Computed values

Formula & Symmetry & Theory & Result \\
\hline
Hf$_4$InGaC$_2$ & P-6m2 & r²SCAN & bare conduction-electron plasma energy E$_p$ 4.17 eV; lowest of the three principal unscreened plasma energies 1.76 eV; lowest plasmon energy 15.88 eV; solar energy absorption of an opaque layer 48 %; visible transmittance T$_{vis}$ at a film thickness of 10 nm 27 %; width of the hyperbolic region 0.00 eV \\
MnNi3Ge2 & P63/mmc & r²SCAN & bare conduction-electron plasma energy E$_p$ 4.51 eV; lowest of the three principal unscreened plasma energies 2.83 eV; lowest plasmon energy 19.01 eV; −ε′/ε″ (633 nm) 0.29; solar energy absorption of an opaque layer 41 %; visible transmittance T$_{vis}$ at a film thickness of 10 nm 29 % \\
Ta$_4$Ge$_2$C & Pbam & r²SCAN & bare conduction-electron plasma energy E$_p$ 3.49 eV; lowest of the three principal unscreened plasma energies 3.15 eV; lowest plasmon energy 20.94 eV; solar energy absorption of an opaque layer 47 %; visible transmittance T$_{vis}$ at a film thickness of 10 nm 23 %; width of the hyperbolic region 0.00 eV \\
YGe$_2$ & Cmmm & r²SCAN & bare conduction-electron plasma energy E$_p$ 3.68 eV; lowest of the three principal unscreened plasma energies 2.93 eV; lowest plasmon energy 15.93 eV; −ε′/ε″ (633 nm) 0.29; solar energy absorption of an opaque layer 39 %; visible transmittance T$_{vis}$ at a film thickness of 10 nm 23 % \\